First-principles data

PBE0-D3(BJ)/SMD//B3LYP-D4 gives Hf–O bond cleavage in Hf(OH)3-OHf(OH)3 (a cluster model of HfO2) by HF2⁻ in aqueous solution (no additional explicit waters, 1 M etchant, path with the incoming group binding the metal first) (remark: this method missed its lab check; includes the metal's uptake of water; the metal may hold too few waters; with so few waters the separated reactants lie too high, so the etchant seems too reactive; forms with a further bridge, which can be much lower, were left out) a ΔG‡(TS2) with respect to the separated reactants for Hf–F bond formation at 25 °C of -32.4 kJ/mol, a Gibbs free energy change at 25 °C from the separated reactants to the second intermediate, with the bond intact and a new non-water ligand on the metal center of -103.4 kJ/mol and a relative Gibbs energy of the third transition state (hydrogen transfer, 25 °C, separated reactants = 0) of -56.3 kJ/mol.
ωB97M-V/SMD//B3LYP-D4 gives Si-O bond breaking by HF2⁻ in the water-solvated Si(CH3)2(OH)-OSi(OH)3 cluster model of a low-permittivity organosilicate (3 additional explicit water molecules, 1 M etchant, associative mechanism) (remark: this method missed its lab check; no saddle was found, so a constrained structure stands in for it) a free energy of the second transition state (Si–O bond breaking and hydrogen transfer) with respect to the isolated reactants at 25 °C of 74.5 kJ/mol.